Task: estimate the DFT (r2SCAN) result for strontium arsenide (Sr4As) (Pm-3m).
Answer: density 2.967 g cm⁻³, mean nearest-neighbour distance 3.355 angstrom, lattice constant a 6.198 angstrom and mean first-shell distance ⟨R⟩ for the Sr site 3.954 angstrom

Task: estimate the DFT (r2SCAN) result for FeRuRh10 (C2/m) (remark: not the ground state).
Answer: density 12.04 g cm⁻³, mean nearest-neighbour distance 2.655 angstrom, lattice constant a 7.587 angstrom, b-axis length 7.608 angstrom, c lattice constant 5.974 angstrom and β angle of the conventional unit cell 108.5 °